Calculated properties

Formula  Case  Method  Remark  Lower limit of log10 of the uptake rate on TiN(100) over that on SiO2 at 250 °C  Lower limit of log10 of the uptake rate on TiN(100) over that on SiO2 at 350 °C  Upper limit of the base-10 logarithm of the uptake rate on TiN(100) relative to SiO2 at 250 °C  Upper limit of the base-10 logarithm of the uptake rate on TiN(100) relative to SiO2 at 350 °C
adsorbate-free TiN(100) paired with non-crystalline SiO2 bearing 4.1 OH per square nanometre  initial uptake of tricarbonyl(trimethylenemethane)ruthenium after the inhibitor butylamine (100 Pa; a layer with a one-molecule gap in each cell wherever it stays), precursor at 10 Pa  transition-state theory on r2SCAN+rVV10 (no better than guessing on published processes)  this method missed its lab check on sticking probabilities; first steps on ideal surfaces, not a film's selectivity; one patch of a glass that a learned potential made; the limits are for a further step that takes 1 s or no time; the reference surface relaxed to a lower form; the slab has a lower form; this approach missed its lab check on selectivity; uptake on TiN(100) is rough  -15.3  -13.0  -13.8  -9.7